Task: estimate the r2SCAN result for Sr2P2O2Se3 in C2/m, No. 12.
Answer: calculated smallest direct gap 1.126 eV

Q: What does HSE06 give for Sr2LaTaO6 in C2/m (-2% biaxial strain in the (001) plane)?
A: The longest La bond length in the first coordination shell is 2.392 angstrom and the (001) out-of-plane strain is 1.998 %.